First-principles data

Calculations on the vacancy-Ti pair (V_O–Ti_Hf) in polar orthorhombic hafnium oxide (#29) (charge -2, spin 1, on the O site with 4 Hf at a mean 2.18 Å, about C1 symmetry, nucleus: Ti with 6 O at 2.19 to 2.36 Å, part of the defect and with the most spin) with HSE06 (remark: the electron may be partly the host's own) yield a spin-up minus spin-down electron count in the atom's Voronoi cell of 1.643 electrons, an integrated s spin density inside the atomic PAW sphere of 0.011 electrons, a net p-electron spin within the atom's projector augmented-wave sphere of 0.013 electrons and a d-orbital spin population in the atom's PAW sphere of 1.472 electrons.